GGA-PBE gives PdNiSi2 (Pmn21) a largest Si–ligand distance in the first coordination shell of 2.718 angstrom. GGA-PBEsol predicts that ZrMoPt4Si6 (Pm) (+0.75% uniaxial strain along [001]) has a largest Si–ligand distance in the first coordination shell of 2.897 angstrom and an avg. transverse strain ε_T of -0.233 %. GGA-PBE gives IrPtGeSi (Pm) (+1.2% biaxial strain in the (001) plane) a largest Si–ligand distance in the first coordination shell of 2.946 angstrom and an out-of-plane strain normal to (001) of -1.163 %. r²SCAN gives SrSi6N8 (Imm2) (-3% uniaxial strain along [001]) a largest Si–ligand distance in the first coordination shell of 1.757 angstrom and an avg. transverse strain ε_T of 0.571 %.